DFT-PBEsol run on MnNiBi2 (space group No. 164) finished: computed E_gap = 0.0 eV
DFT-PBEsol run on SnSi3O8 (space group P3m1) finished: hole eff. mass (directional harmonic avg.) = 1.916 mₑ
MACE-MPA-0 (machine-learned potential) run on Pb4C3Ge (space group No. 215) finished: isotropic shear modulus μ (Hill approximation) = 25.80 GPa, aggregate Young's modulus Y (VRH) = 68.45 GPa, C11 = 85.43 GPa, C12 = 55.84 GPa, C44 = 37.45 GPa, Voigt-Reuss-Hill Poisson ratio ν_VRH = 0.326
GLLB-SC run on SnSi9 (space group No. 82) finished: hole eff. mass (directional harmonic avg.) = 0.230 mₑ
PBE+D3(BJ) run on PbHgSeTe (space group No. 186), (0001) plane strained biaxially by +0.8% (remark: doubtful) finished: average ε∞ = 12.87, directionally averaged long-wavelength refractive index = 3.588
DFT-r2SCAN run on TaW2Nb (space group No. 216) finished: computed E_gap = 0.0 eV
DFT-PBE run on VO2 (space group I4/m), spins alternating (001) planes finished: highest spin magnetic moment among all atomic sites = 0.880 μB, ΔE with respect to the FM-initialized state = 189.4 meV per V atom
MACE-MPA-0 (machine-learned potential) run on ZnSiN2 (zinc silicon nitride) (space group No. 160), (0001) plane strained biaxially by +1% finished: volume = 11 Å3/atom
DFT-PBEsol run on Ga2AlN3 (space group No. 156), -1% [11-20] uniaxial strain finished: volume = 11 Å3/atom
MACE-MPA-0+D3(BJ) (machine-learned potential) run on V2Mo2O11 (space group R-3m) (remark: without LO-TO splitting) finished: top zone-centre optical mode = 941 1/cm
DFT-PBEsol run on Ba2BiTaO6 (space group No. 38), input structure: Amm2 (No. 38) finished: cell length a = 8.310 angstrom, b-axis lattice constant = 6.278 angstrom, c-axis length = 6.394 angstrom, density ρ = 7.572 g/cc, average nearest-neighbor distance = 2.149 angstrom, closest interatomic contact involving bismuth = 2.236 angstrom
r2SCAN+rVV10 run on Ta3WC4 (space group No. 12), C2/m chemical order, 46% hetero-pairs finished: N(E) within ~0.4 eV of EF = 0.250 states/eV per atom
DFT-r2SCAN run on AuAg2NiIn (space group No. 160) finished: density ρ = 11.43 g/cc, average nearest-neighbor distance = 2.734 angstrom, cell length a = 2.983 angstrom, c-axis length = 33.16 angstrom, Ni-site bond length averaged over the 12 nearest neighbours = 2.809 angstrom
PBE+D3(BJ) run on WMoSe4 (space group No. 164), (0001) plane strained biaxially by +3% finished: cell length a = 3.378 angstrom, c-axis length = 25.22 angstrom, density ρ = 7.938 g/cc, average nearest-neighbor distance = 2.552 angstrom, shortest W–neighbor distance in the first coordination shell = 2.555 angstrom, maximum distance from W to its first-shell neighbors = 2.555 angstrom
DFT-PBEsol run on K2PbSnO3 (space group No. 5), +2% (001) biaxial strain, out-of-plane dimension fixed finished: average nearest-neighbor distance = 2.309 angstrom, shortest K–neighbor distance in the first coordination shell = 2.822 angstrom, maximum distance from K to its first-shell neighbors = 3.024 angstrom
PET-OMat-S (machine-learned potential) run on Sn2GeSi5 (space group Cmm2) (remark: without LO-TO splitting) finished: top zone-centre optical mode = 441 1/cm